compound; system; theory; remark; X-ray absorption cross-section σ at O K-edge peak 1 of 4 [Mb]; O K-edge XAS peak cross-section (peak 2 of 4) [Mb]; peak absorption cross section σ_peak at the oxygen K edge (3rd peak out of 4) [Mb]; O K-edge XAS peak cross-section (peak 4 of 4) [Mb]
non-crystalline InGaZnO4; "O atom (neighbours Ga at 2.05 Å (which has 6 O), In at 2.11 Å (6 O), In at 2.15 Å (3 O), In at 2.25 Å (5 O); 2.14 Å from the defect) at an O vacancy (charge 0; the missing O was bonded to 3 In and 1 Ga; nearest metals In at 1.7 Å, In at 2.2 Å, Ga at 2.2 Å, In at 2.3 Å and Ga at 3.5 Å), broadened by 1 eV, energy scale aligned to the experimental peak of ZnO"; r2SCAN with a full core hole; "not checked against measurements; a learned potential made the glass; it may ionize in a larger cell"; 1.02; 0.54; 0.63; 0.59